Crystal	Symmetry	Case	Theory	Remark	Result
Rb3HCl2	-	(11-20) film, about 9 Å thick ({110} on the underlying cubic axes)	GAM	-	electron affinity 1.08 eV
(10-10) hexagonal Sc3PdAl3Si2 surface	P-62m	17.1 Å film	PBEsol	-	work function 3.34 eV
U2ReAl3	P63/mmc	-	rVV10	-	volume 18.8 Å³ per atom
AgP2F12	P-1	sheet, 1 layer	PET-MAD-S 1.6 (machine-learned potential)	doubtful: it includes the strain energy of another functional's geometry	formation energy -2.46 eV per atom
hexagonal ZrO	P-62m	Re substituting for Zr (3-fold site), 1 in 18	HSEsol	-	density of states within about 0.4 eV of the Fermi level 0.180 states/eV per atom
orthorhombic GeSnC3	Imm2	-	PBEsol	doubtful: it relaxed to a cell whose proportions differ from the given one's by over 8%	formation energy 1.04 eV per atom
PtAu11Zn4	R3m	-	PBEsol	doubtful	density of states within about 0.4 eV of the Fermi level 0.346 states/eV per atom
orthorhombic Mg2CuGa8	Cmmm	cadmium incorporated on the gallium sublattice (Cd_{Ga}) (site 1 of 3), 1 in 24	r2SCAN	-	density of states within about 0.4 eV of the Fermi level 0.337 states/eV per atom